Simulation summary

formula & space group & case & functional & remark & result & lab value \\
\hline
rutile GeO$_{2}$ & - & +1.5% biaxial strain parallel to (001), zero out-of-plane strain & GGA-PBE & - & computed VBM–CBM gap 1.0 eV & unstrained GeO2 (rutile, P42/mnm): band gap = 4.68 eV \\
cubic Al1 Mo1 Nb1 Ti1 & F$\bar{4}$3m & - & revTPSS & doubtful & N(E) within ~0.2 eV of E$_{F}$ 0.340 states/eV per atom; avg. Fermi velocity v$_{F}$ 2.214 10⁵ m/s & - \\
hexagonal K1 P1 Zn1 & P6$_{3}$/mmc & (0001) biaxial strain, ε = +1% & HSE06@PBE & - & computed min. direct gap 1.647 eV & - \\
rhombohedral Bi1 Ga1 Se2 Te1 & R3m & - & PET-MAD-S 1.6 (machine-learned potential) & doubtful: it includes the strain energy of another functional's geometry & formation enthalpy -0.3 eV/atom & - \\
2H-AgGaO$_{2}$ & - & -3.6% biaxial strain parallel to (0001), zero out-of-plane strain & PET-MAD-S 1.6+D3(BJ) (machine-learned potential) & - & lowest optical phonon frequency at Γ (imaginary shown as negative) 22.78 cm-1 & - \\
Nb1 Se1 Te1 & - & two-dimensional structure, in the unit cell of MoSeTe & GGA-PBE & - & N(E) within ~0.2 eV of E$_{F}$ 1.312 states/eV per atom & - \\
rock-salt LuBi & - & under uniaxial strain of +0.8% in the [111] direction & MACE-MPA-0 (machine-learned potential) & - & energy relative to the unstrained structure 0.302 meV/atom; applied uniaxial stress (σ > 0 for tension) 0.410 GPa & - \\
Pb2TiSnO6 & P4mm & +1% uniaxial strain along [001], other dimensions held & GGA-PBEsol & - & nearest-neighbor distance averaged over all atoms 2.078 Å; shortest O–neighbor distance in the first coordination shell 1.809 Å; distance from oxygen to the furthest atom in its first coordination sphere 2.147 Å & - \\